r²SCAN run on O/TiN(100) at a coverage of 8.4 atoms/nm² on the initially bare surface, recoil ejection of TiO4 from the surface, kick along the outward normal to the entire TiO4 group with the ligands it shares with neighbours, 1 Ti–N and 4 O–Ti surface bonds, Ti 0.25 Å beneath the top atom, cell area 0.71 nm², 0 K finished: mean Bader charge of the Ti bonded to it (before the kick) = 2.05 e